Crystal, Case, Theory, Remark, Result
amorphous InGaZnO4 (cooled at 270 K/ps), "O vacancy holding one H (charge 0; as H on metal; the missing O was bonded to 2 In and 1 Zn; nearest metals In at 1.8 Å, In at 2.0 Å, In at 2.6 Å, Ga at 3.2 Å and Ga at 3.3 Å)", HSE06 hybrid DFT, not checked against measurements; a learned potential made the glass, energy measured from the midpoint of the two neighbouring charge states' energies (never thermodynamically stable if positive) 1.14 eV
amorphous HfO2 with 6.7 OH/nm², "reaction HfCl4 → HfCl3* + Cl* at a full inhibitor layer of 3-hexyne (bound by hexyne + H* → C6H11*; 2.5 per nm²), A = 1.19 nm², P = 10 Pa", transition-state theory on rev-vdW-DF2//r2SCAN+rVV10, "not checked against measurements; a lower path may exist; from a constrained structure, not a true saddle; includes a rearrangement of the surface; one patch of a glass that a learned potential made; the top may be a constrained point on the way into the layer; with estimated vibrations", "common logarithm of the forward reaction rate coefficient (per second, from the adsorbed state) at 250 °C -0.9"
"SiO2(101) (α-cristobalite, single SiOH: 4.9 nm⁻²)", "Br atom (bonded to Al) of intact adsorbed AlBr3, at a coverage of 0.61/nm²", PBEsol ΔSCF on r2SCAN+rVV10 geometries, "its lab check passed, but had no case like this", bromine 3d5/2 ionisation energy referred to the adsorbate-free surface's vacuum level after calibration against a single measured line 74.91 eV
Ti at the Σ5 (210)[001] symmetric tilt grain boundary in fcc Rh, "substituting for Rh, 3.1 solute atoms per nm²", r2SCAN meta-GGA, -, closest Ti-Rh approach 2.55 Å; q_Bader(Ti solute) 1.55 e; expansion normal to the boundary relative to the clean boundary 0.01 Å